Computed values

La$_9$Gd$_3$OCl$_{34}$ in Pm by r2SCAN → ρ$_{calc}$ 3.91 g/cc, energy above the convex hull of competing phases 34 meV per atom, atomisation energy per atom 4.77 eV atom⁻¹
BaAu$_2$Sb$_2$ in P2$_1$/m by r2SCAN+rVV10 → ρ$_{calc}$ 9.80 g/cc, energy above the convex hull of competing phases -15 meV per atom, atomisation energy per atom 3.76 eV atom⁻¹, electronic DOS g(E$_F$) 0.37 per eV per atom
Hf$_2$GeSi$_3$ in Pmmn by r2SCAN → ρ$_{calc}$ 8.57 g/cc, energy above the convex hull of competing phases 32 meV per atom, atomisation energy per atom 5.64 eV atom⁻¹, electronic DOS g(E$_F$) 0.20 per eV per atom
CuMg$_{30}$BSe$_{32}$ in C2 by HSEsol → ρ$_{calc}$ 3.42 g/cc, energy above the convex hull of competing phases 52 meV per atom
LaF3 in P63/mmc by r2SCAN+D4 → ρ$_{calc}$ 6.40 g/cc, energy above the convex hull of competing phases 252 meV per atom; vs experiment: LaF3 (P-3c1): density 5.93 g/cm³
SiC in P-3m1 by r2SCAN → ρ$_{calc}$ 3.15 g/cc, energy above the convex hull of competing phases 134 meV per atom, atomisation energy per atom 6.31 eV atom⁻¹; vs experiment: SiC (phase not stated): density 3.17 g/cm³ (298 K, synthetic), cohesive energy 1185 kJ/mol
PbHf2SnSe2S4 in Pmn21 by r2SCAN+rVV10 → ρ$_{calc}$ 6.58 g/cc, atomisation energy per atom 5.05 eV atom⁻¹
CoNi$_7$Si$_8$ in P-1 by r2SCAN → ρ$_{calc}$ 6.08 g/cc, energy above the convex hull of competing phases 2 meV per atom, atomisation energy per atom 5.14 eV atom⁻¹, electronic DOS g(E$_F$) 0.24 per eV per atom
Mn$_3$FeAl$_4$ in P4/mmm by r2SCAN → ρ$_{calc}$ 5.01 g/cc, energy above the convex hull of competing phases 14 meV per atom, atomisation energy per atom 3.88 eV atom⁻¹, electronic DOS g(E$_F$) 0.49 per eV per atom
CrNb$_4$V$_2$SiO$_{20}$ in P2 by r2SCAN+rVV10 → ρ$_{calc}$ 4.14 g/cc, energy above the convex hull of competing phases 12 meV per atom, atomisation energy per atom 6.32 eV atom⁻¹
Hf$_6$Pd$_{16}$Ge$_7$ in Fm-3m by LDA → ρ$_{calc}$ 12.26 g/cc, energy above the convex hull of competing phases 94 meV per atom, electronic DOS g(E$_F$) 0.43 per eV per atom
VRh$_2$Al$_4$ in I4/mmm by r2SCAN → ρ$_{calc}$ 6.17 g/cc, energy above the convex hull of competing phases 77 meV per atom, atomisation energy per atom 5.00 eV atom⁻¹, electronic DOS g(E$_F$) 0.47 per eV per atom
CsScSeS in R3m by r2SCAN+rVV10 → ρ$_{calc}$ 4.43 g/cc, energy above the convex hull of competing phases 9 meV per atom, atomisation energy per atom 4.62 eV atom⁻¹
Ti$_2$MnFe in Fm-3m by r2SCAN → ρ$_{calc}$ 6.09 g/cc, energy above the convex hull of competing phases 24 meV per atom, atomisation energy per atom 4.47 eV atom⁻¹, electronic DOS g(E$_F$) 1.01 per eV per atom
Ba$_2$YCu$_3$O$_6$ in P4/mmm by r2SCAN → ρ$_{calc}$ 6.14 g/cc, energy above the convex hull of competing phases 88 meV per atom, atomisation energy per atom 5.12 eV atom⁻¹, electronic DOS g(E$_F$) 0.29 per eV per atom; vs experiment: Ba2YCu3O6 (tetragonal oxygen-defect perovskite, P4/mmm): density 6.19 g/cm³ (single crystal, X-ray density from cell, single-crystal X-ray diffraction)
K$_4$Ge$_2$Te in Fd-3m by r2SCAN+rVV10 → ρ$_{calc}$ 2.47 g/cc, energy above the convex hull of competing phases 142 meV per atom, atomisation energy per atom 2.58 eV atom⁻¹
ScCo$_2$As in Fm-3m by r2SCAN → ρ$_{calc}$ 7.54 g/cc, energy above the convex hull of competing phases 397 meV per atom, atomisation energy per atom 4.49 eV atom⁻¹, electronic DOS g(E$_F$) 0.13 per eV per atom
Fe$_3$CoSi$_4$ in R3 by r2SCAN → ρ$_{calc}$ 6.51 g/cc, energy above the convex hull of competing phases -2 meV per atom, atomisation energy per atom 5.01 eV atom⁻¹, electronic DOS g(E$_F$) 0.40 per eV per atom
Ga$_9$Al$_7$O$_{24}$ in P1 by r2SCAN → ρ$_{calc}$ 5.14 g/cc, energy above the convex hull of competing phases 29 meV per atom, atomisation energy per atom 5.56 eV atom⁻¹
FeSi$_{16}$H$_{12}$ in P-1 by r2SCAN → ρ$_{calc}$ 1.67 g/cc, energy above the convex hull of competing phases 144 meV per atom, atomisation energy per atom 3.59 eV atom⁻¹
PbTiSnO$_6$ in P2$_1$/c by r2SCAN+rVV10 → ρ$_{calc}$ 7.38 g/cc, energy above the convex hull of competing phases 16 meV per atom, atomisation energy per atom 5.28 eV atom⁻¹
CrMnSi2 in P21 by BEEF-vdW → ρ$_{calc}$ 5.66 g/cc, energy above the convex hull of competing phases 38 meV per atom, electronic DOS g(E$_F$) 0.66 per eV per atom
Cd$_4$Al$_6$O$_{13}$ in R-3 by r2SCAN → ρ$_{calc}$ 4.91 g/cc, energy above the convex hull of competing phases 79 meV per atom, atomisation energy per atom 5.24 eV atom⁻¹
TiNb2C2 in C2/c by r2SCAN → ρ$_{calc}$ 6.64 g/cc, energy above the convex hull of competing phases 52 meV per atom, atomisation energy per atom 7.24 eV atom⁻¹, electronic DOS g(E$_F$) 0.66 per eV per atom